Simulation summary

tetragonal MnCoPd3Ni3 (space group P-4m2), (001) biaxial strain, ε = +1% by r²SCAN+rVV10 => average DOS within approximately ±0.2 eV of the Fermi level 0.579 states/eV per atom, spin polarization around the Fermi energy -54.93 %, highest spin magnetic moment among all atomic sites 3.833 μ_B
rhombohedral Fe3CdSn (space group R3m), (0001) biaxial strain, ε = +0.75% by GGA-PBE => average DOS within approximately ±0.2 eV of the Fermi level 0.929 states/eV per atom, spin polarization around the Fermi energy -43.55 %, highest spin magnetic moment among all atomic sites 2.266 μ_B, strain energy per atom 0.836 meV/atom, direction-averaged in-plane stress σip (positive for tension) 1.443 GPa